DFT results

We ran HSE06 on r²SCAN+rVV10 geometries on Mg-Ti co-doped wurtzite AlN with 8.33% Mg and 8.33% Ti on the cation sites ((0001) film at +2% biaxial strain, one quasi-random Al40Mg4Ti4N48 cell, lowest unconstrained path found for polarization reversal in 48 formula units) and found that its computed band gap (at the transition state) is 2.87 eV.

We ran DFT (r2SCAN) on an In atom (bonded to 4 O; to 5 O without the defect; 3.06 Å from the defect) at an O vacancy holding two H (charge +2; as one H on metal and a hydroxyl; the missing O was bonded to 4 In; nearest metals In at 2.2 Å, In at 2.2 Å, In at 2.5 Å, Zn at 3.0 Å and In at 3.1 Å) in amorphous In-Ga-Zn oxide (In:Ga:Zn = 2:1:3) (remark: such values missed their lab check, which had only other elements; a learned potential made the glass; includes a lasting rearrangement of the glass) and found that its ¹¹⁵In quadrupolar coupling constant C_Q is 345 MHz and its EFG asymmetry parameter η is 0.86.

When Sc incorporated on the Zr sublattice next to the H interstitial in monoclinic ZrO2 (charge +1, spin 1/2, about C1 symmetry, nucleus: O with 2 Zr at 2.18 to 2.21 Å and 1 Sc at 2.27 Å, with the most spin) is calculated with hybrid DFT (HSE06) (remark: a lower, rearranged state exists), the net p-electron spin within the atom's projector augmented-wave sphere is 0.656 electrons.

When a Ga atom (neighbours O at 1.87, 1.88 and 1.90 Å; H at 1.54 Å; nearest metal Zn at 3.08 Å; 1.54 Å from the defect) at an O vacancy holding two H (charge 0; as two H on metals; the missing O was bonded to 2 Ga and 1 Zn; nearest metals Ga at 1.8 Å, Ga at 2.1 Å, Zn at 2.1 Å, Ga at 3.5 Å and Zn at 3.7 Å) in gallium zinc oxide (amorphous, 1 Ga per 1 Zn) is calculated with DFT (r2SCAN) (remark: not checked against measurements; a learned potential made the glass; with the core hole its sign may differ), the Ga 1s BE shift (initial state only) vs. mean Ga BE of the defect-free film is 0.21 eV and the Ga 1s binding energy shift in the initial-state approximation, relative to the same atom without the defect is 0.00 eV.